1. α-alumina, interstitial Co atom, q = +1, S = 2/2, n_def = 1×10²⁰ cm⁻³, without phonon–carrier scattering, orientational average: HSE06 (partly with r²SCAN force constants) + T-matrix and Boltzmann transport (remark: the same calculation in r2SCAN missed its lab check on dopants that give free carriers; the defect's scattering is probably a little low; leaves out scattering by the defect's spin or reorientation) κL (300 K, massless defect, IFC perturbation only) 31.2 W/(m K)
2. gallium nitride, interstitial Ta atom, charge state +3, free-carrier scattering neglected, defect concentration 1 × 10²⁰ cm⁻³, directionally averaged: r²SCAN + T-matrix and Boltzmann transport (remark: this method missed its lab check on dopants that give free carriers; the defect's scattering is probably a little low) phonon thermal conductivity at 300 K with mean free paths limited to 20 nm by boundary scattering 12.2 W/(m K), phonon thermal conductivity at 300 K with mean free paths limited to 100 nm by boundary scattering 20.9 W/(m K), phonon thermal conductivity at 300 K with mean free paths limited to 1000 nm by boundary scattering 29.9 W/(m K)
3. rutile tin dioxide, interstitial Fe atom, orientation-averaged, defect charge +2, spin moment 4 μB, neglecting scattering by free electrons and holes: PBEsol (partly with r²SCAN force constants) + T-matrix and Boltzmann transport (remark: the same calculation in r2SCAN missed its lab check on dopants that give free carriers; the defect's scattering is probably a little low; leaves out scattering by the defect's spin or reorientation) lattice contribution to the thermal conductivity at 300 K with 1 × 10¹⁷ defects per cm³ 38.3 W/(m K), lattice thermal conductivity κL (300 K, 1e18 defects/cm³) 38.1 W/(m K), lattice thermal conductivity at 300 K for a defect concentration of 1 × 10¹⁹ cm⁻³ 35.8 W/(m K), κL at 300 K with 1 × 10²⁰ defects/cm³ 25.0 W/(m K), κ_lat(300 K) at a defect concentration of 1×10²¹ cm⁻³ 11.0 W/(m K)
4. aluminum nitride, substitutional C on the N site, charge state +5, off-site C (interstitial–vacancy-like), free-carrier scattering neglected, directionally averaged: HSE06 (partly with r²SCAN force constants) + T-matrix and Boltzmann transport (remark: the same calculation in r2SCAN missed its lab check on dopants that give free carriers; the defect's scattering is probably a little low; the force constants are rough) lattice contribution to the thermal conductivity at 300 K with 1 × 10¹⁷ defects per cm³ 338 W/(m K), lattice thermal conductivity κL (300 K, 1e18 defects/cm³) 322 W/(m K), lattice thermal conductivity at 300 K for a defect concentration of 1 × 10¹⁹ cm⁻³ 234 W/(m K), κL at 300 K with 1 × 10²⁰ defects/cm³ 96.0 W/(m K)
5. 3C-silicon carbide [F-43m], substitutional Cu on the C site, charge state +2, 1 unpaired electron, free-carrier scattering neglected, defect concentration 1 × 10²⁰ cm⁻³: r²SCAN + T-matrix and Boltzmann transport (remark: this method missed its lab check on dopants that give free carriers; the defect's scattering is probably a little low; leaves out scattering by the defect's spin or reorientation; may not be converged in the phonon mesh; rough, as its electronic state depends on the k-points) lattice thermal conductivity κL at 300 K including only the force-constant perturbation of the defect 162 W/(m K)
6. gallium antimonide, substitutional Cu on the Ga site, charge state -2, free-carrier scattering neglected, defect concentration 1 × 10²⁰ cm⁻³: PBEsol (partly with r²SCAN force constants) + T-matrix and Boltzmann transport (remark: the same calculation in r2SCAN missed its lab check on dopants that give free carriers; the defect's scattering is probably a little low; the host's gap nearly or wholly closes in this functional) phonon thermal conductivity at 300 K with mean free paths limited to 20 nm by boundary scattering 3.75 W/(m K), phonon thermal conductivity at 300 K with mean free paths limited to 100 nm by boundary scattering 8.13 W/(m K), phonon thermal conductivity at 300 K with mean free paths limited to 1000 nm by boundary scattering 16.0 W/(m K)
7. wurtzite BeO [P63mc], As on O's site, neutral, 1 unpaired electron, 1e20 defects/cm³: PBEsol (partly with r²SCAN force constants) + T-matrix and Boltzmann transport (remark: the same calculation in r2SCAN missed its lab check; leaves out scattering by the defect's spin or reorientation; from a small supercell, whose images affect the defect strongly; rough, as an atom is too loosely held to be harmonic) 300 K lattice thermal conductivity k⊥c 98.3 W/(m K), lattice contribution to the thermal conductivity in the c direction at 300 K 117 W/(m K)
8. zinc-blende InAs [F-43m], interstitial B, charge +1, no free-carrier scattering: HSE06 (partly with r²SCAN force constants) + T-matrix and Boltzmann transport (remark: the same calculation in r2SCAN missed its lab check on dopants that give free carriers; the defect's scattering is probably a little low; from a small supercell, whose images affect the defect strongly) lattice contribution to the thermal conductivity at 300 K with 1 × 10¹⁷ defects per cm³ 27.1 W/(m K), lattice thermal conductivity κL (300 K, 1e18 defects/cm³) 25.9 W/(m K), lattice thermal conductivity at 300 K for a defect concentration of 1 × 10¹⁹ cm⁻³ 20.5 W/(m K), κL at 300 K with 1 × 10²⁰ defects/cm³ 11.8 W/(m K), κ_lat(300 K) at a defect concentration of 1×10²¹ cm⁻³ 5.40 W/(m K)
9. α-gallium oxide [R-3c], substitutional Cl on the O site, charge state +1, free-carrier scattering neglected, defect concentration 1 × 10²⁰ cm⁻³, directionally averaged: HSE06 (partly with r²SCAN force constants) + T-matrix and Boltzmann transport (remark: the same calculation in r2SCAN missed its lab check on dopants that give free carriers) LTC at 300 K with the defect modelled solely by its mass difference ΔM 14.6 W/(m K)
10. monoclinic zirconia, substitutional Fe on the Zr site, q=-1, 5 unpaired e⁻, no carrier–phonon scattering, n_def = 1×10²⁰ cm⁻³, a<b<c: PBEsol (partly with r²SCAN force constants) + T-matrix and Boltzmann transport (remark: the same calculation in r2SCAN missed its lab check on dopants that give free carriers; the defect's scattering is probably a little low; leaves out scattering by the defect's spin or reorientation; the host's anharmonic force constants fit less well than usual) a-axis phonon thermal conductivity at 300 K 9.03 W/(m K), b-axis lattice thermal conductivity κ_lat at 300 K 10.6 W/(m K), phonon thermal conductivity normal to the (001) plane at 300 K 8.16 W/(m K)
11. indium nitride, substitutional C on the N site, neutral charge state, 1 unpaired electron, defect concentration 1 × 10²⁰ cm⁻³: r²SCAN + T-matrix and Boltzmann transport (remark: this method missed its lab check; leaves out scattering by the defect's spin or reorientation; rough, as its electronic state depends on the k-points; sensitive to a small gap between the defect's levels) 300 K lattice thermal conductivity k⊥c 53.2 W/(m K), lattice contribution to the thermal conductivity in the c direction at 300 K 62.6 W/(m K)
12. rhombohedral indium gallium zinc oxide [R3m], substitutional Si on the O site, Si_O in an ordered model, O site with 1 Zn / 3 In nearest neighbours, defect charge +4, Si displaced from the lattice site, interstitial-plus-vacancy-like, phonon–free-carrier scattering omitted, averaged over crystal directions: r²SCAN + T-matrix and Boltzmann transport (remark: this method missed its lab check on dopants that give free carriers; the defect's scattering is probably a little low; the real, disordered material conducts heat much less well; rough, as an atom is too loosely held to be harmonic) lattice contribution to the thermal conductivity at 300 K with 1 × 10¹⁷ defects per cm³ 23.9 W/(m K), lattice thermal conductivity κL (300 K, 1e18 defects/cm³) 23.4 W/(m K), lattice thermal conductivity at 300 K for a defect concentration of 1 × 10¹⁹ cm⁻³ 19.9 W/(m K), κL at 300 K with 1 × 10²⁰ defects/cm³ 11.3 W/(m K)
13. zinc oxide, interstitial N atom, charge state +1, 2 unpaired electrons, free-carrier scattering neglected, defect concentration 1 × 10²⁰ cm⁻³: PBEsol (partly with r²SCAN force constants) + T-matrix and Boltzmann transport (remark: the same calculation in r2SCAN missed its lab check on dopants that give free carriers; the defect's scattering is probably a little low; leaves out scattering by the defect's spin or reorientation; from a small supercell, whose images affect the defect strongly) 300 K lattice thermal conductivity k⊥c 34.8 W/(m K), lattice contribution to the thermal conductivity in the c direction at 300 K 36.7 W/(m K)
14. beta-silicon nitride, substitutional Hf on the Si site, direction-averaged, defect charge -2, carrier-phonon scattering not included: PBEsol (partly with r²SCAN force constants) + T-matrix and Boltzmann transport (remark: the same calculation in r2SCAN missed its lab check on dopants that give free carriers; the defect's scattering is probably a little low; this method makes the pure crystal's conductivity far too high) lattice contribution to the thermal conductivity at 300 K with 1 × 10¹⁷ defects per cm³ 162 W/(m K), lattice thermal conductivity κL (300 K, 1e18 defects/cm³) 151 W/(m K), lattice thermal conductivity at 300 K for a defect concentration of 1 × 10¹⁹ cm⁻³ 104 W/(m K), κL at 300 K with 1 × 10²⁰ defects/cm³ 40.9 W/(m K)
15. bixbyite indium oxide, substitutional Y on the In site, In(C2) site, q = +2, without phonon-carrier scattering, n_def = 1e20 cm⁻³: PBEsol (partly with r²SCAN force constants) + T-matrix and Boltzmann transport (remark: the same calculation in r2SCAN missed its lab check on dopants that give free carriers; the defect's scattering is probably a little low) phonon thermal conductivity at 300 K with mean free paths limited to 20 nm by boundary scattering 3.20 W/(m K), phonon thermal conductivity at 300 K with mean free paths limited to 100 nm by boundary scattering 5.12 W/(m K), phonon thermal conductivity at 300 K with mean free paths limited to 1000 nm by boundary scattering 8.46 W/(m K)
16. cubic boron phosphide, interstitial Cl atom, charge state +1, free-carrier scattering neglected, defect concentration 1 × 10²⁰ cm⁻³: r²SCAN + T-matrix and Boltzmann transport (remark: this method missed its lab check on dopants that give free carriers) phonon thermal conductivity at 300 K with mean free paths limited to 20 nm by boundary scattering 26.7 W/(m K), phonon thermal conductivity at 300 K with mean free paths limited to 100 nm by boundary scattering 59.6 W/(m K), phonon thermal conductivity at 300 K with mean free paths limited to 1000 nm by boundary scattering 108 W/(m K)
17. indium phosphide, substitutional As on the In site, charge state +1, 1 unpaired electron, free-carrier scattering neglected, defect concentration 1 × 10²⁰ cm⁻³: PBEsol (partly with r²SCAN force constants) + T-matrix and Boltzmann transport (remark: the same calculation in r2SCAN missed its lab check on dopants that give free carriers; the defect's scattering is probably a little low; leaves out scattering by the defect's spin or reorientation; from a small supercell, whose images affect the defect strongly) lattice thermal conductivity κL at 300 K including only the force-constant perturbation of the defect 20.7 W/(m K)